{"compound": "TiFe3Ga2", "space_group": "P4/mmm, tetragonal", "method": "PBEsol", "magnetization M [μB/atom]": 0.2}
{"compound": "Pd9AuSn2", "space_group": "P-3m1, trigonal", "method": "PBEsol", "near-Fermi-level density of states (DOS, window half-width ≈ 0.4 eV) [states/eV per atom]": 0.518}
{"compound": "C11H24Cl6In2Te2", "space_group": "P-1, triclinic", "method": "r2SCAN+D3(BJ)", "m_h* (harmonic average over directions) [m_e]": 3.532}
{"compound": "CoNi2Ga", "space_group": "P4/mmm, tetragonal", "system": "-3% equibiaxial strain in (001), other strain components zero", "method": "AM05", "magnetization M [μB/atom]": 0.4}